Calculated properties

ordered Hf₀.₅Ti₀.₅SiO₄ (space group Cmmm), superlattice period 1 + 1
functional: PBE
average distance between Hf and its 6 nearest neighbours: 2.065 Å